First-principles data

| Formula | Space group | System | Method | Remark | ω_max(Γ) [cm^-1] |
|---|---|---|---|---|---|
| Pt3Cd | Pm-3m, #221 | under biaxial strain of -1.6% in the (001) plane | DFT-PBEsol | without LO-TO splitting | 201 |
| MgAg2SnSe4 | I-4, #82 | - | DFT-PBEsol | without LO-TO splitting | 273 |
| AgCuCdSnSeS3 | P1, #1 | under biaxial strain of -1.5% in the (010) plane | DFT-PBEsol | without LO-TO splitting | 316 |
| TiS | P6_3/mmc, #194 | -1.2% [1-100] uniaxial strain | DFT (r2SCAN) | without LO-TO splitting | 347 |
| chalcopyrite MgSiP2 | I-42d | +2% uniaxial strain along [110] | DFT (r2SCAN) | without LO-TO splitting | 481 |
| Ca2Ag2Al | Immm, #71 | - | DFT (LDA) | without LO-TO splitting | 275 |
| Ta2NbIr | P4/mmm | - | DFT-PBEsol | without LO-TO splitting | 243 |
| YNiHgGe2 | I-4m2, #119 | - | DFT (r2SCAN) | without LO-TO splitting | 272 |
| LiSrP | P4/nmm | - | hybrid DFT (HSE06) | without LO-TO splitting | 416 |
| Cs2Na2Mg4SbAs3 | I4mm, #107 | under biaxial strain of -1.2% in the (001) plane | DFT (r2SCAN) | without LO-TO splitting | 346 |
| H4SnNCl3 | R3, #146 | P = 3 GPa | r²SCAN+D3(BJ) | without LO-TO splitting | 3421 |
| BaZrSb2O8 | P-3m1, #164 | at the lattice parameters of BaZrP2O8 | DFT (r2SCAN) | without LO-TO splitting | 1100 |